DFT results

## MoO(NH3) on β-Mo2N(001) with both Mo and N atoms in the terminating layer
RPBE//rev-vdW-DF2 results
remark: the same calculation in rev-vdW-DF2 missed its lab check
formation energy relative to Mo(s), NH3(g), H2O(g) and H2(g): -0.27 eV

## low-density amorphous SiO2 network, one N2 molecule, most favorable site in one cell, center to nearest glass atom 3.26 Å before insertion, shortest contact after insertion 3.17 Å for N–O, no thermal motion
r2SCAN+rVV10 results
remark: the glass is a bond-switching model
QTAIM charge of the molecule: -0.01 e
internuclear distance of the molecule's bond: 1.112 Å
largest atomic displacement u_max (glass atoms only): 0.02 Å
glass deformation energy E_def: 0.00 eV

## clean monoclinic HfO2(001), ordered monolayer of the phosphonic acid C18H39O3P (R-PO(OH)2 → RPO3H* + H*, R = octadecyl, H* on a surface anion)
r2SCAN+rVV10 on rev-vdW-DF2 geometries results
remark: not checked against measurements; a small difference, which magnifies errors; at one density or more, protons moved, so the layer isn't quite the equation's product; at one density or more, includes a rearrangement of the surface
incremental reaction energy per added molecule (2.53 → 3.79 nm⁻², negative if exothermic): -4.7 eV

## diamond cubic Si (Fd-3m, no. 227), substitutional Tl impurity, defects of charge -1 at 1 × 10²⁰ cm⁻³, no scattering by free electrons or holes
r2SCAN + T-matrix and Boltzmann transport results
remark: this method missed its lab check on dopants that give free carriers
⟨τph-def⁻¹⟩ at 1 THz (IFC perturbation only): 0.026 ns⁻¹
⟨τph-def⁻¹⟩ at 1.5 THz (IFC perturbation only): 0.14 ns⁻¹
⟨τph-def⁻¹⟩ at 2 THz (IFC perturbation only): 0.51 ns⁻¹
⟨τph-def⁻¹⟩ at 3 THz (IFC perturbation only): 9.8 ns⁻¹
⟨τph-def⁻¹⟩ at 4 THz (IFC perturbation only): 110 ns⁻¹
⟨τph-def⁻¹⟩ at 6 THz (IFC perturbation only): 60 ns⁻¹